A gain peak (mostly the O-H stretch of weakly hydrogen-bonded OH bonded to Si) in the infrared difference spectrum (after less before, reacting groups only, field normal to the surface, 20 cm-1 line width) of the step Mo(CO)6 → Mo(CO)5* + CO on α-cristobalite SiO2(101) slab bearing 4.9 single silanols (≡Si-OH) per square nanometer of surface (1.6 nm² cell) was studied in r2SCAN+rVV10 (remark: such values missed their lab check in r2SCAN+rVV10; the product may have lower forms), where its harmonic vibrational frequency equals 3807 cm^-1.